First-principles data

[r2SCAN+rVV10] 5-layer-thick WS2 film stacked AbA-BcB-AbA-BaB-AbA, atomic planes listed from the bottom, A/B/C for anions and a/b/c for cations (remark: not checked against measurements): valence band maximum relative to the vacuum above (at Γ) = -5.307 eV, share of the valence band maximum on layer 1 from the bottom = 9 %, share of the valence band maximum on layer 2 from the bottom = 36 %, share of the valence band maximum on layer 3 from the bottom = 35 %, share of the valence band maximum on layer 4 from the bottom = 17 %, share of the valence band maximum on layer 5 from the bottom = 3 %
[r²SCAN] monoclinic HfO2 (P2_1/c, monoclinic), C at the O position neighboring Lu at the Hf position, charge +3, at a 3-fold site of O, C1 symmetry, local vibrational mode: the highest of 3 (remark: its lab check passed, but had no case like this; the structure may be metastable in r2SCAN): isotope shift of the harmonic wavenumber (¹³C in place of ¹²C at the defect's C) = -31.4 cm-1, isotope shift of the harmonic wavenumber (¹⁸O in place of ¹⁶O at an O 1.31 Å from the defect's C) = -19.7 cm-1
[RPBE//rev-vdW-DF2] the reaction CH2C(C)O* → CHC(C)O* + H* on Mo(111) (remark: not checked against measurements): reaction energy (each species adsorbed separately) = 0.03 eV
[HSE06 on r2SCAN geometries] amorphous In-Ga oxide (In:Ga = 1:2), O atom (bonded to 2 In and 2 Ga at 1.86 to 2.56 Å), defect-free, quenched sample 1 (remark: such values missed their lab check; a learned potential made the glass): quadrupole coupling C_Q of ¹⁷O = 3.78 MHz